Simulation summary

[DFT (PBEsol)] tetragonal MnPt in P4/mmm: energy of formation = -0.40 eV per atom
[DFT (PBEsol)] orthorhombic Rb₂CsNbO₄ in Ama2: energy of formation = -2.18 eV per atom
[DFT (PBEsol)] tetragonal SrMnSb₂ in P4/nmm: energy of formation = -0.49 eV per atom
[DFT (PBEsol)] trigonal FeCoRuGe in P3m1, P3m1 ordered phase, 67% dissimilar pairs: energy of formation = -0.14 eV per atom
[DFT (PBEsol)] trigonal ordered Cd₀.₁₂₅Zn₀.₈₇₅S in P3m1: energy of formation = -0.78 eV per atom
[DFT-LDA] tetragonal MnPtNi₂ in P4/mmm (remark: doubtful: it includes the strain energy of another functional's geometry): energy of formation = -0.11 eV per atom
[HSE06 hybrid DFT] monoclinic La₄LuZr₃Bi₂Sb₂ in C2 (remark: doubtful: it includes the strain energy of another functional's geometry): energy of formation = -0.84 eV per atom
[rVV10] YRuZn4 in F-43m: energy of formation = -0.29 eV per atom
[optPBE-vdW] AgCuMgSiSe4 in I-4: energy of formation = -0.52 eV per atom
[DFT (PBEsol)] PbSi6CGe6 in Cm: energy of formation = 0.19 eV per atom
[rev-vdW-DF2] rhombohedral MgLa₂Te₄ in R3̄m: energy of formation = -1.27 eV per atom
[HSE06 hybrid DFT] tetragonal Au₄Ag₄Pb in I4/mmm: energy of formation = -0.02 eV per atom
[DFT (PBEsol)] NiZrO3 in R-3: energy of formation = -2.23 eV per atom
[RPA@PBEsol] hexagonal AlV₃C₂N₂ in P6̄m2 (remark: doubtful: it includes the strain energy of another functional's geometry): energy of formation = -0.51 eV per atom
[r2SCAN meta-GGA] monoclinic Ti₂CuAl in P2₁/m: energy of formation = -0.22 eV per atom
[DFT (PBEsol)] rhombohedral SrLa₂TaO₆ in R3̄: energy of formation = -3.13 eV per atom
[WC] orthorhombic NaAgIn₂Se₄ in Aem2 (remark: doubtful: it includes the strain energy of another functional's geometry): energy of formation = -0.51 eV per atom
[DFT-LDA] La3Si2C2 in I4/mmm: energy of formation = -0.32 eV per atom
[DFT (PBEsol)] trigonal RuCo₄Ni in P3m1: energy of formation = 0.09 eV per atom
[r2SCAN meta-GGA] monoclinic Li₄CdN₂ in C2/m: energy of formation = -0.39 eV per atom
[DFT-LDA] RePtSe2Te2 in P-3m1 (remark: doubtful): energy of formation = -0.06 eV per atom
[PET-OMat-S (machine-learned potential)] LaFe2Si in P63/mmc: energy of formation = -0.35 eV per atom
[r2SCAN meta-GGA] triclinic MgGaAlSe₂TeS in P1, P1 ordered phase, 67% dissimilar pairs: energy of formation = -0.98 eV per atom
[r2SCAN meta-GGA] Nb6Zn7 in R-3m: energy of formation = -0.20 eV per atom